Computed values

WLa₂Te₆O₁₈ [P3c1, trigonal] / r²SCAN+rVV10 / nearest neighbours (W–O) 1.78 Å / nearest neighbours (Te–O) 1.85 Å / nearest neighbours (La–O) 2.48 Å
NpIn₂KCl₆ [R3, rhombohedral] / r²SCAN+rVV10 / nearest neighbours (Np–Cl) 2.72 Å / nearest neighbours (In–Cl) 2.99 Å / nearest neighbours (K–Cl) 3.02 Å
Zn₅Rh₇B₃ [Pmma, orthorhombic] / r2SCAN / nearest neighbours (Rh–B) 2.10 Å / nearest neighbours (Zn–B) 2.48 Å / nearest neighbours (Rh–Zn) 2.59 Å / nearest neighbours (Zn–Zn) 2.64 Å
RbTlSr2I6 [R3] / r²SCAN+rVV10 / nearest neighbours (Sr–I) 3.24 Å / nearest neighbours (Tl–I) 3.51 Å / nearest neighbours (Rb–I) 3.58 Å
Al₂BeB₂₈ [P1, triclinic] / r2SCAN / nearest neighbours (B–B) 1.72 Å / nearest neighbours (Be–B) 1.86 Å / nearest neighbours (Al–B) 2.04 Å
Ag₂SbTe₅ [P-1, triclinic] / r²SCAN+rVV10 / nearest neighbours (Ag–Te) 2.76 Å / nearest neighbours (Sb–Te) 3.02 Å
La2CoIn8 [P4/mmm] / r2SCAN / nearest neighbours (Co–In) 2.75 Å / nearest neighbours (In–In) 2.86 Å / nearest neighbours (La–In) 3.32 Å
HgPd3O6 [Cmmm] / r2SCAN / nearest neighbours (Pd–O) 1.99 Å / nearest neighbours (Hg–O) 2.35 Å
Al₂Mg₇Ba₃ [R-3m, rhombohedral] / r2SCAN / nearest neighbours (Mg–Al) 2.93 Å / nearest neighbours (Mg–Mg) 3.20 Å / nearest neighbours (Ba–Al) 3.71 Å / nearest neighbours (Ba–Mg) 3.76 Å
RbH₃Se₂O₆ [P2₁2₁2₁, orthorhombic] / r2SCAN / nearest neighbours (H–O) 1.01 Å / nearest neighbours (Se–O) 1.65 Å / nearest neighbours (Rb–O) 2.90 Å
Cr₂InCaO₈ [I-4m2, tetragonal] / r²SCAN+U / nearest neighbours (Cr–O) 1.65 Å / nearest neighbours (In–O) 2.31 Å / nearest neighbours (Ca–O) 2.32 Å
Rb2FeCrF6 [I4/mmm] / r²SCAN+U / nearest neighbours (Fe–F) 1.97 Å / nearest neighbours (Cr–F) 1.99 Å / nearest neighbours (Rb–F) 2.94 Å
Ba7Sr2Ag2 [Cm] / r2SCAN / nearest neighbours (Ba–Ag) 3.35 Å / nearest neighbours (Ba–Ba) 4.10 Å / nearest neighbours (Ba–Sr) 4.12 Å / nearest neighbours (Sr–Sr) 4.43 Å
AmCl5 [P-1] / r²SCAN+rVV10 / nearest neighbours (Cl–Cl) 2.04 Å / nearest neighbours (Am–Cl) 2.73 Å
Mo₅W₂V [I4/mmm, tetragonal] / r2SCAN / nearest neighbours (Mo–Mo) 2.72 Å / nearest neighbours (V–Mo) 2.72 Å / nearest neighbours (W–Mo) 2.72 Å
Cr₃Cu₃Li₄Sb₂O₁₆ [Cm, monoclinic] / r²SCAN+U / nearest neighbours (Li–O) 1.77 Å / nearest neighbours (Cr–O) 1.89 Å / nearest neighbours (Cu–O) 1.93 Å / nearest neighbours (Sb–O) 1.95 Å